{"formula": "Zr3NbMoMnGe3", "sg": "Imm2", "xc": "r2SCAN", "density [g/cm³]": 7.57, "energy above competing phases [meV/atom]": 26, "cohesive energy [eV/atom]": 5.58, "states at Fermi level [per eV per atom]": 0.42}
{"formula": "EuCo5P3", "sg": "#63", "xc": "r2SCAN", "volume [Å³/atom]": 13}
{"formula": "(001)-oriented Ag2BeO4 surface", "sg": "#129", "xc": "r²SCAN+rVV10", "remark": "about 0.8 eV less on a face of like energy", "semilocal ionisation energy [eV]": 8.15, "semilocal electron affinity [eV]": 7.21}
{"formula": "MnSnAs2", "sg": "#122", "xc": "r2SCAN", "calculated least direct gap [eV]": 1.08}